First-principles data

LDA run on Nb3WFe2 (space group P4/mmm), spins alternating (100) planes finished: magnetization M = 0.00 μ_B/atom
r2SCAN run on MnNbCo4 (space group F-43m) finished: electronic DOS in a window of about ±0.2 eV centered on the Fermi energy = 0.875 states/eV per atom, spin polarization P close to the Fermi level = -42.86 %, maximum local spin moment = 3.639 μ_B
HSE06 run on HfTi2PdNi3P4 (space group Pm) finished: average volume per atom = 14.1 Å³ per atom
vdW-DF-cx run on Ni2AsI (space group R3m), at 1 GPa finished: electronic DOS in a window of about ±0.2 eV centered on the Fermi energy = 1.077 states/eV per atom, average vF = 2.664 10⁵ m/s
PBEsol+DMFT run on Mo2WGa3O12 (space group C2/m) finished: largest long-lived d-shell local moment in the paramagnetic state = 0.327 μ_B, largest instantaneous d-shell magnetic moment = 1.579 μ_B, quasiparticle mass enhancement = 1.496
PBEsol run on GaAlPSb (space group P3m1) finished: computed VBM–CBM gap = 0.00 eV
PBEsol run on B2Al3As4Sb (space group Imm2) finished: θD from elastic constants = 397.7 K
r2SCAN run on CoMnNi4 (space group Pm) finished: electronic DOS in a window of about ±0.2 eV centered on the Fermi energy = 0.839 states/eV per atom, spin polarization P close to the Fermi level = -63.17 %, maximum local spin moment = 3.574 μ_B
HSE06+D3 run on CH4N2Se (space group Pmc21), +5.4% shear strain between [100] and [001] finished: computed VBM–CBM gap = 4.04 eV
PBEsol run on AuSnBi (space group P3m1) finished: heat of formation = -0.08 eV atom⁻¹
r2SCAN+rVV10 run on Sr2YBiO2Te3 (space group Cm) finished: computed minimum direct energy gap = 2.180 eV
PBEsol run on TaNbCo4Mo2 (space group P-4m2), +1.5% biaxial strain in the (001) plane finished: electronic DOS in a window of about ±0.2 eV centered on the Fermi energy = 1.313 states/eV per atom, strain-induced change in total energy = 2.896 meV/atom, direction-averaged in-plane stress σip (positive for tension) = 2.930 GPa
BEEF-vdW run on ScAu6Bi (space group P4/mmm) finished: average volume per atom = 20.7 Å³ per atom
PBEsol+SOC run on CrPt9Ag2 (space group P4/mmm) finished: electronic DOS in a window of about ±0.4 eV centered on the Fermi energy = 1.035 states/eV per atom, maximum local spin moment = 2.327 μ_B, magnitude of the largest atomic orbital magnetic moment = 0.153 μ_B
r2SCAN run on BaSr2CaZr2Ti2O12 (space group R3m) finished: computed minimum direct energy gap = 2.980 eV
PET-OMat-S (machine-learned potential) run on CuAl (space group R-3m) finished: heat of formation = -0.13 eV atom⁻¹ [experiment: CuAl (C2/m): formation enthalpy -9.5 kcal/mol (298 K)]